1. ScF3(100) at its fivefold site, reaction Sc(TMEDA)* + 3 F* → Sc vacancy + ScF3(TMEDA)(g) (TMEDA = tetramethylethylenediamine) at a top Sc atom (originally bonded to 5 F), 1.62 nm² cell: ωB97M-V//r²SCAN+rVV10 (remark: not checked against measurements; the vacancy's form may be peculiar to r2SCAN+rVV10) desorption energy of the etch product 5.38 eV
2. electron-induced dipolar dissociation of gaseous OsF<sub>2</sub> into F⁻ and OsF⁺: r²SCAN-D4//ωB97X-D3(BJ) (remark: not checked against measurements) thermochemical threshold energy at 0 K 10.94 eV
3. ferroelectric orthorhombic ZrO<sub>2</sub>, W-for-Zr substitution, chemical potentials referenced to the elemental phases: r²SCAN with HSE06 band edges (remark: not checked against measurements) formation energy with Fermi level in mid gap 4.85 eV, most stable charge with Fermi level in mid gap 2 e
4. S substituting for Ru at the Σ7 (321)[-111] symmetric tilt grain boundary in CsCl-type RuAl, 1.0 solute atoms per nm²: DFT (r2SCAN) shortest S-Ru distance 2.32 Å, shortest S-Al distance 2.43 Å, Bader charge of the S solute -1.27 e, expansion normal to the boundary, relative to the clean one 0.08 Å
5. gas-phase dissociation BCl3(OMe2)⁻ (in loosely held pieces) → BCl2(OMe2)⁻ (as loosely held pieces) + Cl: ωB97M-V//ωB97X-D3(BJ) (remark: not checked against measurements) dissociation energy at 0 K 4.55 eV
6. Pca2_1 Hf<sub>0.5</sub>Zr<sub>0.5</sub>O<sub>2</sub> (011) slab in vacuum (8 cation layers), polarization along the c axis, alternating Hf/Zr layers, coverage of 2 H<sub>2</sub>O per 37 Å² on each surface: r²SCAN+rVV10 (remark: not checked against measurements; it may have no barrier to the lower form; only metastable) mean bond length in cation layer 7 (counted from the polarization's positive face) 2.127 Å, mean bond length in cation layer 8 (counted from the polarization's positive face) 2.125 Å
7. gaseous As(CF3), name: (trifluoromethyl)arsenic: ωB97M-V//ωB97X-D3(BJ) (remark: the singlet is spin-contaminated, so the true gap is probably about twice this) electronic energy of the singlet relative to the triplet 0.34 eV
8. the first intermediate in the aqueous cleavage of the Zr-N bond of Zr(OH)3-NHZr(OH)3 (a cluster model of the oxidised surface of a nitride of Zr) by HF2⁻, 3 further explicit waters, etchant at 1 mol/L, a path on which the metal first binds the new group; at this point: with the bond whole and a new group other than water on the metal: ωB97M-V/SMD//B3LYP-D4 Zr-N Wiberg bond order (bond to the leaving group) 0.43, intrinsic atomic orbital charge on the central Zr 1.75 e, intrinsic atomic orbital charge on the leaving N -0.97 e, Zr-F Wiberg bond order (new bond) 0.65